Simulation summary

β-Si3N4(0001) slab whose surface carries 6.0 F atoms and 6.0 NH species per nm², ligand transfer F* + Hhfac → hfac* + HF, which hands hfac to a top Si atom (originally bonded to 3 N and 1 F), 1.50 nm² cell
functional: r2SCAN+rVV10
O-Si separation at the saddle point (bond formed in the reaction): 1.81 Å
H-F separation at the saddle point (bond formed in the reaction): 1.04 Å
hydrogen-oxygen distance in the transition-state geometry, for the bond that breaks: 1.32 Å
fluorine-silicon distance in the transition-state geometry, for the bond that breaks: 2.34 Å
lower limit of the imaginary vibrational frequency at the transition state: 159 1/cm

α-cristobalite SiO2(101) with 4.9 F per nm², ligand transfer F* + Htfac → tfac* + HF (tfac = trifluoroacetylacetonate), which hands tfac to a top Si atom (originally bonded to 3 O and 1 F), 1.63 nm² cell
functional: r2SCAN+rVV10
O-Si separation at the saddle point (bond formed in the reaction): 1.69 Å
H-F separation at the saddle point (bond formed in the reaction): 1.11 Å
hydrogen-oxygen distance in the transition-state geometry, for the bond that breaks: 1.23 Å
fluorine-silicon distance in the transition-state geometry, for the bond that breaks: 2.14 Å
lower limit of the imaginary vibrational frequency at the transition state: 132 1/cm